- Pb3Sn3S2Se4 in C2, No. 5: PET-OMAD-S (machine-learned potential) elastic Debye temperature 200.2 K
- NbYO4 in P2/c, No. 13, ε_[100] = -1.2%, uniaxial: CHGNet 0.3.0 (machine-learned potential) lowest optical phonon at the zone centre (negative if imaginary) 107.8 cm⁻¹
- W3V2Ta2 in R-3m, No. 166: SevenNet-0 (machine-learned potential) lowest optical phonon at the zone centre (negative if imaginary) 79.67 cm⁻¹
- Zn2PdLa2 in C2/m, No. 12: SG4 density of states within about 0.4 eV of the Fermi level 0.686 states/eV per atom
- Cu4AuZr in F-43m, No. 216, biaxially strained by -0.8% in the (111) plane: EAM (force field) energy relative to the unstrained cell 1.327 meV/atom, mean in-plane stress, positive in tension -1.955 GPa
- stannite Cu2HgSiTe4 in I-42m: mTASK computed smallest direct gap 0.611 eV
- ordered Hf0.25Zr0.75AuAl in Imm2, No. 44: HSE06 hybrid DFT (remark: doubtful: the cells may differ in a second way, such as a distortion that only some of them made, so their differences needn't come from the stated change) density of states within about 0.4 eV of the Fermi level 0.237 states/eV per atom
- NiSi2 in Fm-3m: HSE12s (remark: without LO-TO splitting) highest zone-center phonon 335 cm-1
- Cu2HgCd2S5 in R3m, No. 160: optB86b-vdW density of states within about 0.2 eV of the Fermi level 0.548 states/eV per atom
- PdRbCsH4 in P-4n2, No. 118: DFT (PBEsol) static dielectric constant 6.4
- CrCuSe2 in R3m, No. 160, under 15 GPa pressure: PBEsol+SOC magnetic moment 0.73 μB/atom
- MgSr2S3 in P-3m1, No. 164: DFT (PBEsol) elastic Debye temperature 358.8 K